{"formula": "titanium trialuminide", "sg": "No. 139", "case": "random distribution of Ti on the Al sublattice, D0₂₂-type, defect concentration 8% on the aluminum sublattice, 6.2 per 100 sites overall", "xc": "GGA-PBEsol", "density ρ [g/cm³]": 3.54, "volume change relative to the perfect crystal with the same number of lattice sites (uncertainty at least 0.5 percentage points) [%]": 1.0}
{"formula": "NH2- and NH-covered beta-phase Si3N4(0001) (6.0 and 6.0 per nm², respectively)", "case": "F atom (in F5Mo; bonded to Mo; 4.0 Å above the adsorbate-free surface's top heavy atom) of reacted MoF6 (split into F5H2MoN (with NH2 from the slab, with no bond to the surface) and F (on Si)), θ = 0.67 nm⁻²", "xc": "HSE06 ΔSCF on r2SCAN+rVV10 geometries", "remark": "its lab check passed, but had no case like this; other products may be lower; less sure, as electrons probably drifted into a level that the hole pulls down; a charge-transfer final state, so the main line may lie higher", "F 1s core-electron binding energy (CEBE) from the adsorbate-free substrate's vacuum level on a scale anchored to one measured line [eV]": 688.49}